DFT results

- Mo(CH3)F4* + H* → MoF4* + CH4* step on the (110) surface of Mo: r2SCAN+rVV10//rev-vdW-DF2 (remark: the same calculation in rev-vdW-DF2 missed its lab check; only an estimate, as no saddle converged) activation barrier with respect to the separately adsorbed reactants 1.19 eV
- the reaction Ru(acac)2(CO)2* + H* → Ru(acac)(CO)2* + Hacac* on Ru(0001) precovered with 5.0 H per nm², 1.59 nm² cell, Hacac: acetylacetone (enol), acac: acetylacetonate: optB88-vdW//rev-vdW-DF2 (remark: the same calculation in rev-vdW-DF2 missed its lab check on clean surfaces' barriers; the search may have missed a lower arrangement of the layer; only an estimate, as no saddle converged) activation barrier with respect to the separately adsorbed reactants 1.36 eV